{"compound": "In-Ga-Zn oxide (amorphous, 1:2:1 metal atomic ratio)", "system": "H atom (neighbours Ga at 1.67 Å (which has 4 O), Zn at 1.77 Å (3 O); nearest O at 2.93 and 2.95 Å) at an O vacancy holding two H (charge +2; as one H on metal and a hydroxyl; the missing O was bonded to 1 In, 1 Ga and 1 Zn; nearest metals Zn at 1.9 Å, Ga at 2.1 Å, In at 2.9 Å, Ga at 3.3 Å and Ga at 3.3 Å)", "method": "HSE06 on r²SCAN geometries", "remark": "such values missed their lab check, which had only other elements; a learned potential made the glass", "²H quadrupole coupling constant C_Q [MHz]": 0.072, "quadrupole asymmetry parameter η": 0.27}
{"compound": "amorphous Ga-Zn mixed oxide with a molar Ga-to-Zn ratio of 1:1", "system": "H atom (of a hydroxyl; nearest O at 0.974 and 1.95 Å; its O has Zn at 2.06 Å (which has 5 O), Zn at 2.08 Å (4 O), Ga at 2.09 Å (5 O)) at interstitial H (charge -1; as a hydroxyl; nearest metals Zn at 2.5 Å, Ga at 2.6 Å, Ga at 2.6 Å, Zn at 2.7 Å and Zn at 2.9 Å)", "method": "HSE06 on r²SCAN geometries", "remark": "such values missed their lab check, which had only other elements; a learned potential made the glass; metals trap two of the electrons", "²H quadrupole coupling constant C_Q [MHz]": 0.268, "quadrupole asymmetry parameter η": 0.06}
{"compound": "amorphous Ga-Zn mixed oxide with a molar Ga-to-Zn ratio of 2:1", "system": "H atom (of a hydroxyl; nearest O at 0.966 and 2.19 Å; its O has Ga at 1.88 Å (which has 5 O), Zn at 2.09 Å (5 O)) at interstitial H (charge -1; as a hydroxyl; nearest metals Ga at 2.4 Å, Zn at 2.7 Å, Ga at 2.7 Å, Ga at 3.0 Å and Zn at 3.1 Å)", "method": "r²SCAN", "remark": "such values missed their lab check, which had only other elements; a learned potential made the glass; metals trap two of the electrons", "²H quadrupole coupling constant C_Q [MHz]": 0.297, "quadrupole asymmetry parameter η": 0.03}
{"compound": "amorphous In-Zn mixed oxide with a molar In-to-Zn ratio of 1:1", "system": "H atom (of a hydroxyl; nearest O at 0.974 and 1.99 Å; its O has In at 2.19 Å (which has 6 O), In at 2.22 Å (6 O)) at interstitial H (charge -1; as a hydroxyl; nearest metals Zn at 2.6 Å, Zn at 2.6 Å, In at 2.7 Å, In at 2.7 Å and Zn at 3.0 Å)", "method": "HSE06 on r²SCAN geometries", "remark": "such values missed their lab check, which had only other elements; a learned potential made the glass; it may ionize in a larger cell; metals trap two of the electrons, and in HSE06 such forms are almost never as stable as charge +1; includes a lasting rearrangement of the glass", "²H quadrupole coupling constant C_Q [MHz]": 0.268, "quadrupole asymmetry parameter η": 0.10}